First-principles data

- AlCo [P6̄m2], (112̄0) facet, 4.1 Å thick layer: PBE (remark: doubtful: it includes the strain energy of another functional's geometry) surface formation energy 2.28 J m-2
- LuThAl6 [P-6m2], (11-20) surface, 15.7 Å film: MACE-MPA-0 (machine-learned potential) surface formation energy 1.12 J m-2
- LaIrP [I41md], (110) surface, 7.3 Å film: PET-OMat-S (machine-learned potential) surface formation energy 1.01 J m-2
- TiW [Cmmm], (100) facet, 7.9 Å thick layer: PBEsol surface formation energy 2.84 J m-2
- MgCo₃O₄ [C2/m], (100) facet, 14.3 Å thick layer: PET-OMat-S (machine-learned potential) (remark: not the ground state) surface formation energy 1.68 J m-2
- TiFe₃Co₂ [Cmmm], (100) facet, 6.0 Å thick layer: PET-OMat-S (machine-learned potential) surface formation energy 2.33 J m-2
- RuAl2 [P-3m1], (10-10) surface, 14.8 Å film: PBEsol surface formation energy 1.79 J m-2
- MnP-type PtSi, (001) facet, 5.9 Å thick layer: r2SCAN (remark: doubtful: it includes the strain energy of another functional's geometry) surface formation energy 1.58 J m-2
- RuCuAl₄ [R3̄m], (112̄0) facet, 4.1 Å thick layer: PET-OMat-S (machine-learned potential) surface formation energy 1.28 J m-2
- rutile-type SiO₂, (001) facet, 4.0 Å thick layer: PBE surface formation energy 2.82 J m-2; vs lab value: SiO2 (amorphous): mean surface energy = 0.27 J/m² (surface enthalpy)
- InAl2N2As [P3m1], (11-20) surface, 5.2 Å film: LDA (remark: doubtful: it includes the strain energy of another functional's geometry) surface formation energy 1.08 J m-2
- NiCu₂Al [F4̄3m], (110) facet, 4.0 Å thick layer: PBEsol surface formation energy 1.80 J m-2
- W₄Ag [I4/mmm], (110) facet, 9.1 Å thick layer: LDA (remark: doubtful: it includes the strain energy of another functional's geometry) surface formation energy 2.84 J m-2
- ZrNbCN [P4/mmm], (110) facet, 6.9 Å thick layer: PET-OMat-S (machine-learned potential) surface formation energy 1.07 J m-2
- ScInN₂ [C2/m], (010) facet, 6.5 Å thick layer: PET-OMat-S (machine-learned potential) surface formation energy 1.83 J m-2
- cinnabar-type CdTe, (101̄0) facet, 17.0 Å thick layer: PBE+D3 (remark: doubtful: it includes the strain energy of another functional's geometry) surface formation energy 0.74 J m-2
- tetragonal WSi₂ [I4/mmm], (001) facet, 3.9 Å thick layer: PBEsol surface formation energy 2.69 J m-2
- FeB-type TiB, (001) facet, 4.5 Å thick layer: PBE (remark: doubtful: it includes the strain energy of another functional's geometry) surface formation energy 3.02 J m-2
- wurtzite MgO [P63mc], (10-10) surface, 8.6 Å film: PBE (remark: doubtful: it includes the strain energy of another functional's geometry) surface formation energy 1.43 J m-2; vs lab value: MgO (phase not stated): surface energy = 1.2 J/m² (single crystal, 77 K, approximate mean effective surface energy to initiate cleavage, pre-cracked and tested at -196 C, double-cantilever beam cleavage)
- L21 FeCo₂In, (110) facet, 4.2 Å thick layer: PET-OMat-S (machine-learned potential) surface formation energy 1.38 J m-2
- Pb2SeTe [P4mm], (110) surface, 9.5 Å film: PET-MAD-S 1.6 (machine-learned potential) surface formation energy 0.24 J m-2
- GaBi [P4/nmm], (100) facet, 11.7 Å thick layer: PBE surface formation energy 0.40 J m-2
- Si₃CGe₂ [P3m1], (112̄0) facet, 7.3 Å thick layer: PET-OMat-S (machine-learned potential) surface formation energy 0.58 J m-2
- SrAl₄ [I4/mmm], (100) facet, 6.7 Å thick layer: PBE surface formation energy 0.84 J m-2
- ScPdZn [Cmcm], (100) facet, 8.5 Å thick layer: r2SCAN surface formation energy 1.55 J m-2
- AlCu [R3̄m], (101̄0) facet, 6.4 Å thick layer: PBEsol surface formation energy 1.14 J m-2
- Mn₂SiGe [P2₁], (100) facet, 9.2 Å thick layer: CHGNet 0.3.0 (machine-learned potential) surface formation energy 0.81 J m-2
- Mo3B2 [P4/mbm], (100) surface, 6.0 Å film: PET-OMAD-S (machine-learned potential) surface formation energy 3.39 J m-2
- AuCuSn₈ [C222], (100) facet, 6.4 Å thick layer: r2SCAN (remark: doubtful: it includes the strain energy of another functional's geometry) surface formation energy 0.37 J m-2
- HfTiN₂ [P4/mmm], (110) facet, 8.8 Å thick layer: PBE surface formation energy 1.35 J m-2
- thortveitite-type Y₂Si₂O₇, (110) facet, 5.4 Å thick layer: PBEsol surface formation energy 1.14 J m-2
- TiNb₃C₂N₂ [P6̄m2], (112̄0) facet, 4.6 Å thick layer: PET-OMat-S (machine-learned potential) surface formation energy 2.59 J m-2